Simulation summary

Q: What does DD-RSH-CAM give for Ir on Al's site in zinc-blende AlAs in F-43m?
A: The d_min(Ir–As), q = -2 is 2.40 Å and the Ir displacement from the ideal lattice site, charge state -2 is 0.25 Å.

Q: What does rev-vdW-DF2 give for an adlayer of CHC on Ir(211) (1.09 nm² cell)?
A: The average formation energy per adsorbate with respect to CH4 and H2 gases, 0.9 adsorbates/nm² is 1.49 eV, the average formation energy per adsorbate with respect to CH4 and H2 gases, 2.7 adsorbates/nm² is 1.51 eV, the average formation energy per adsorbate with respect to CH4 and H2 gases, 3.7 adsorbates/nm² is 1.73 eV, the average formation energy per adsorbate with respect to CH4 and H2 gases, 5.5 adsorbates/nm² is 2.04 eV, the average formation energy per adsorbate with respect to CH4 and H2 gases, 6.4 adsorbates/nm² is 2.25 eV and the average formation energy per adsorbate with respect to CH4 and H2 gases, 7.3 adsorbates/nm² is 2.42 eV.

Q: What does RPBE//rev-vdW-DF2 give for CN overlayer on Ru(10-15) (1.35 nm² cell)?
A: The adsorbate formation energy, averaged over all adsorbates at 0.7/nm², with respect to CH4(g), NH3(g) and H2(g) is 1.51 eV, the adsorbate formation energy, averaged over all adsorbates at 3.0/nm², with respect to CH4(g), NH3(g) and H2(g) is 1.72 eV, the adsorbate formation energy, averaged over all adsorbates at 5.9/nm², with respect to CH4(g), NH3(g) and H2(g) is 2.12 eV, the adsorbate formation energy, averaged over all adsorbates at 7.4/nm², with respect to CH4(g), NH3(g) and H2(g) is 2.28 eV and the adsorbate formation energy, averaged over all adsorbates at 8.9/nm², with respect to CH4(g), NH3(g) and H2(g) is 2.46 eV.

Q: What does transition-state theory on rev-vdW-DF2//r²SCAN+rVV10 (no better than guessing on published processes) give for the initial uptake of tetrakis(dimethylamido)hafnium after the inhibitor iodoethane (100 Pa; a layer with a one-molecule gap in each cell wherever it stays) on bare W(110) versus amorphous Si3N4 with surface densities of 4.3 nm⁻² NH2 and 4.3 nm⁻² NH (precursor at 10 Pa) (remark: this method missed its lab check on sticking probabilities; first steps on ideal surfaces, not a film's selectivity; one patch of a glass that a learned potential made; the slab has a lower form; this approach missed its lab check on selectivity; uptake on W(110) may be too high)?
A: The lg of the substrate-to-substrate uptake rate ratio, W(110) divided by Si3N4, T = 150 °C is -6.1, the lg of the substrate-to-substrate uptake rate ratio, W(110) divided by Si3N4, T = 250 °C is -4.9 and the lg of the substrate-to-substrate uptake rate ratio, W(110) divided by Si3N4, T = 350 °C is -4.2.

Q: What does HSE06 on r²SCAN geometries give for an O atom (bonded to 2 In and 1 Ga; 2.73 Å from the defect) at an O vacancy holding one H (charge -1; as H on metal; the missing O was bonded to 4 In; nearest metals In at 2.1 Å, In at 2.3 Å, In at 2.3 Å, In at 2.6 Å and Ga at 3.1 Å) in amorphous In-Ga oxide (In:Ga = 1:1) (remark: such values missed their lab check; a learned potential made the glass; it may ionize in a larger cell; metals trap two of the electrons, and in HSE06 such forms are almost never as stable as charge +1)?
A: The ¹⁷O quadrupole coupling constant (C_Q) is 6.18 MHz.

Q: What does PBE0-D3(BJ) give for the gas-phase reaction RuH2(PF3)4 → Ru(PF3)4 + H2 (remark: not checked against measurements)?
A: The heat of reaction, ΔH, at 298 K is 155.8 kJ mol⁻¹ and the ΔS_rxn (298 K, 1 bar) is 112 J/(mol K).

Q: What does B2GP-PLYP-D3(BJ)//ωB97X-D3(BJ) give for the electron-induced heterolytic cleavage CF3CH=CHCF3 → CF3CHCHCF2⁺ + F⁻ in the gas phase (parent molecule: (E)-1,1,1,4,4,4-hexafluoro-2-butene) (remark: not checked against measurements)?
A: The 0 K thermochemical threshold energy is 9.59 eV.

Task: estimate the a collision-limit estimate on ωB97M-V//PBE0-D3(BJ) result for the gas-phase reaction Cr(CO)5(py) → Cr(CO)5 + pyridine (py: pyridine) (remark: not checked against measurements).
Answer: log10 of an upper bound on the high-pressure rate constant in s⁻¹ at 200 °C 4.8, log10 of an upper bound on the high-pressure rate constant in s⁻¹ at 300 °C 7.3 and log10 of an upper bound on the high-pressure rate constant in s⁻¹ at 400 °C 9.1

Q: What does r²SCAN ΔSCF on r²SCAN+rVV10 geometries give for a C atom (in C3H11HfO6Ti; bonded to 3 H and O; one of 3 alike) of the adsorbed product of the step Hf-O-H* + Ti(OMe)4 → Hf-O-Ti(OMe)3* + MeOH (earlier: HfCl4 binds at O-H and loses Cl as HCl, then H2O replaces the grafted group's Cl with OH, releasing HCl (three times)) on α-cristobalite SiO2(101) with 4.9 Q³ silanols/nm² (coverage 0.61 per nm²) (remark: its lab check passed, but had no case like this; the product may have lower forms)?
A: The carbon 1s ionisation energy referred to the adsorbate-free surface's vacuum level after calibration against a single measured line is 292.58 eV.

Task: estimate the PBE0-D3(BJ)//ωB97X-D3(BJ) result for gaseous MoH2(CH3)Cp.
Answer: triplet energy relative to the singlet state 27.9 kJ mol⁻¹

Task: estimate the r²SCAN with spin–orbit coupling result for MgPd5P (magnesium palladium phosphide) in P4/mmm, #123 (remark: not checked against measurements).
Answer: Fermi surface area (both spin channels included) 16.6 Å⁻², mean Fermi velocity vF 6.51 ×10⁵ m/s and N(EF) 0.255 states/(eV atom)

Task: estimate the DD-PBE0 on HSE06 geometries result for a hafnium–oxygen divacancy (v(Hf)–v(O)) in polar orthorhombic hafnium(IV) oxide in Pca2_1, #29 (charge -1, spin 1/2, on the O site with 3 Hf at a mean 2.10 Å, about C1 symmetry, nucleus: Hf with 7 O at 2.08 to 2.23 Å, 2.08 Å from the atom with the most spin) (remark: this charge is never the stable one; the electron may be partly the host's own).
Answer: atomic spin population (Voronoi partitioning) -0.006 electrons

Task: estimate the ωB97M-V//ωB97X-D3(BJ) result for the gas-phase dissociative ionization e⁻ + HfCl2(NEt2) → HfCl2⁺ + NEt2 + 2 e⁻ (remark: not checked against measurements).
Answer: 0 K thermochemical threshold energy 11.58 eV

Task: estimate the harmonic transition-state theory on optB88-vdW//rev-vdW-DF2 result for the reaction C2H6* → 2 CH3* on Si-terminated C49-TiSi2(021) (axes a < c < b) (remark: the same calculation in rev-vdW-DF2 missed its lab check on barriers).
Answer: log10(kf/s⁻¹) at 200 °C -11.0, log10(kf/s⁻¹) at 300 °C -7.0, log10(kf/s⁻¹) at 400 °C -4.1, log10 of the site-normalized backward rate constant in s⁻¹ at unit coverages, 300 °C -13.5 and base-10 logarithm of the reactive sticking coefficient at 300 °C -18.6

Task: estimate the PBE0-D3(BJ)/SMD//B3LYP-D4 with no outer waters result for the formation of [Ru(C2H8N2)(H2O)4]³⁺ from [Ru(H2O)6]³⁺ and C2H8N2 in aqueous solution with release of 2 H2O (ligand, in any protonation state: ethylenediamine) (remark: the same calculation in ωB97M-V/SMD missed its lab check; the method's mean absolute error on like measurements is 8.8 log units).
Answer: log₁₀ K_bind (25 °C) 30.8

Task: estimate the HISS result for a vacancy of Zr in HfZrO4 in Pc (net spin 0 μB at charge 0 and 1 μB at charge -1) (remark: the same atoms are lower as another defect; a lower electronic state was found; such values missed their lab check).
Answer: reorganization energy in charge state 0, from the optimized geometry of charge state -1 3.06 eV